Computed values

perovskite calcium stannate | r2SCAN+rVV10 | ρ: 5.60 g cm⁻³ | ΔE vs. competing phases: -31 meV per atom | atomization energy per atom: 5.42 eV per atom; vs experiment: density 5.572 g/cm³ (perovskite type, X-ray cell volume)
calcite-type indium borate (#167) | an optimally tuned hybrid (PBE-based) | tuned amount of Fock exchange in the short range: 29.5 % | quadratic spread of the Wannier function used to tune the functional: 0.96 Å²
GeSe2 (germanium diselenide) (#72) | r2SCAN+rVV10 | atomic volume: 29.0 Å^3/atom
Hf7Sr2O16 (#148) | Boltzmann equation in the hybrid HSE06 | relative coherence contribution to the lattice thermal conductivity at room temperature (BTE, HSE06): 11.37 % | HSE06 Boltzmann-transport lattice thermal conductivity anisotropy (highest/lowest direction) at room temperature: 1.18 | phonon thermal conductivity κph at room temperature in the direction of poorest heat conduction, calculated with HSE06: 5.35 W/mK | average phonon broadening relative to mode frequency at room temperature from the BTE with the HSE06 hybrid functional: 2.43 % | direction-averaged lattice thermal conductivity κ_lat at room temperature from the HSE06 phonon BTE: 5.66 W/mK
ThBiTe (#129) | r2SCAN+rVV10, from the Fermi surface | average plasma frequency ωp: 4.32 eV
PbBi2Nb2O9 (I4/mmm) | HSE | theoretical E_gap: 2.39 eV; vs experiment: PbBi2Nb2O9 (Cmc21): optical gap 2.88 eV
PtTeCl2(1 1 0) surface (#2) | r2SCAN+rVV10 | surface energy: 0.27 J m⁻²
Ca2ZnN (Cmcm) | r²SCAN | G-modulus: 19 GPa | Young's modulus E: 49 GPa
AlCo3Fe2 (#65) | GGA-PBEsol | average phonon-limited current spin polarization: 88 % | maximum spin polarization of the phonon-limited current over all directions: 95 % | absolute value of the average spin polarisation of the phonon-limited current: 88 % | phonon-limited electrical resistivity at room temperature in the lowest-resistivity direction: 4.54 μΩ·cm
Y3SiS2 (Immm) | r²SCAN | atomic volume: 22.6 Å^3/atom
Tl2Au4Sb (#2) | r2SCAN, with independent particles | Im(ñ) of the film at 193 nm: 1.62 | n_film(193 nm): 1.13
WSi (#129) | Eliashberg theory (on r2SCAN's linear response, with PBEsol's spin-orbit correction) | Sommerfeld constant from r2SCAN with any spin-orbit coupling correction included: 0.88 mJ/(mol K²) | Tc (anisotropic Eliashberg, r2SCAN, any SOC correction included): 0.0 K | electron-phonon coupling constant λ: 0.15 | isotropic Eliashberg Tc (r2SCAN, SOC-corrected where applicable): 0.0 K | electron–phonon coupling constant times mean square phonon energy (r2SCAN, including any spin–orbit correction): 117 meV² | Allen-Dynes logarithmic average frequency ωln (r2SCAN, any SOC correction included): 22.8 meV
ZnNa2S2 (#72) | HSE | magnetization M: 0.00 μB per atom
Li2MgF4 (P4122) | r2SCAN+rVV10 | bulk modulus K: 69 GPa
Rb2Ce3O6 (C2/m) | HSE | theoretical E_gap: 0.00 eV
Ca2V3O8 (C2/m), temperature: 300 | Boltzmann equation in the hybrid HSE06 (remark: without scattering by spins, k-mesh untested) | direction-averaged lattice thermal conductivity κ_lat at room temperature from the HSE06 phonon BTE: 5.12 W/mK | phonon thermal conductivity κph in the direction where it is lowest, from the Boltzmann equation with HSE06 at room temperature: 4.72 W/mK | HSE06 Boltzmann-transport lattice thermal conductivity anisotropy (highest/lowest direction) at room temperature: 1.21
LiNbO3-type zinc metatitanate | r2SCANh | theoretical E_gap: 4.24 eV; vs experiment: ZnTiO3 (R-3): band gap 3.1 eV
Nb6Ta5Hf (#71) | r²SCAN | ΔHf: 0.03 eV per atom
TaFeCaSrO6 (#4) | r²SCAN | ρ: 6.31 g cm⁻³ | ΔE vs. competing phases: 13 meV per atom | atomization energy per atom: 6.28 eV per atom
Nd2O4 (#12), temperature: 300, carriers: electrons, doping: 19 | r2SCAN's bands with HSE06's correction to the gap (with spin-orbit coupling) (remark: 4f levels left out) | theoretical Eg^SOC: 5.27 eV
Ba2ZnTeO6 (Fm-3m) | r²SCAN | largest eigenvalue of κ_lat (r2SCAN, phonon BTE, T = 300 K): 4.44 W/mK
AlSmSrO4(1 0 1) surface (#107) | r²SCAN | surface energy: 1.55 J m⁻²
Ga3AgScTb(01-11) surface (#156) | r²SCAN | surface energy: 1.37 J m⁻²
In5ZnS8 (#216) | r2SCAN+rVV10 | ΔHf: -0.75 eV per atom